Calculated properties

| crystal | symmetry | system | method | result |
|---|---|---|---|---|
| AsTeSe2 | P1 | gap: HSE06, wavelength: 589, thickness: 500 | r2SCAN with independent particles and HSE06's gap | difference in optical absorption threshold between polarizations 0.07 eV; optical absorption coefficient α at 589 nm 4.82 per μm; theoretical maximum solar cell efficiency for a film 500 nm thick 19.4 %; independent-particle electronic dielectric constant 7.27 |
| Li2Mg3Si2 | P42mc | gap: own, wavelength: 589, thickness: 500 | r2SCAN with independent particles and r2SCANh's gap | difference in optical absorption threshold between polarizations 0.27 eV; optical absorption coefficient α at 589 nm 4.13 per μm; theoretical maximum solar cell efficiency for a film 500 nm thick 9.2 %; independent-particle electronic dielectric constant 13.60 |
| CdSc2S4 | Fd-3m | gap: HSE06, wavelength: 589, thickness: 500 | r2SCAN with independent particles and HSE06's gap | difference in optical absorption threshold between polarizations 0.00 eV; optical absorption coefficient α at 589 nm 0.88 per μm; theoretical maximum solar cell efficiency for a film 500 nm thick 15.7 %; independent-particle electronic dielectric constant 6.17 |
| Cu2AlBSe4 | I-4 | gap: HSE06, wavelength: 800, thickness: 500 | r2SCAN with independent particles and HSE06's gap | difference in optical absorption threshold between polarizations 0.15 eV; optical absorption coefficient α at 800 nm 0.00 per μm; theoretical maximum solar cell efficiency for a film 500 nm thick 7.0 %; independent-particle electronic dielectric constant 7.05 |
| LiMo2O4 | Imma | - | r2SCAN+U with independent particles and r2SCAN+U's gap | difference in optical absorption threshold between polarizations 0.15 eV; independent-particle electronic dielectric constant 5.30; optical absorption coefficient α at 589 nm 7.07 per μm; theoretical maximum solar cell efficiency for a film 50 nm thick 12.8 % |
| TaTe4I | P-1 | - | r2SCAN with independent particles and HSE06's gap | difference in optical absorption threshold between polarizations 0.18 eV; independent-particle electronic dielectric constant 16.94; theoretical maximum solar cell efficiency for a film 500 nm thick 21.2 %; optical absorption coefficient α at 589 nm 36.22 per μm |
| spinel ZnIn2O4 | Fd-3m | gap: HSE06, wavelength: 589, thickness: 500 | r2SCAN with independent particles and HSE06's gap | difference in optical absorption threshold between polarizations 0.00 eV; optical absorption coefficient α at 589 nm 0.00 per μm; theoretical maximum solar cell efficiency for a film 500 nm thick 1.3 %; independent-particle electronic dielectric constant 3.81; reciprocal dispersive power 24.4 |
| In3VO6 | R-3 | - | r2SCAN+U with independent particles and r2SCAN+U's gap | difference in optical absorption threshold between polarizations 0.31 eV; independent-particle electronic dielectric constant 4.65; optical absorption coefficient α at 589 nm 0.54 per μm; theoretical maximum solar cell efficiency for a film 50 nm thick 0.6 % |
| Ba3Sn2O7 | I4/mmm | gap: own, wavelength: 589, thickness: 500 | r2SCAN with independent particles and r2SCANh's gap | difference in optical absorption threshold between polarizations 0.01 eV; optical absorption coefficient α at 589 nm 0.00 per μm; theoretical maximum solar cell efficiency for a film 500 nm thick 0.1 %; independent-particle electronic dielectric constant 3.88; reciprocal dispersive power 32.2 |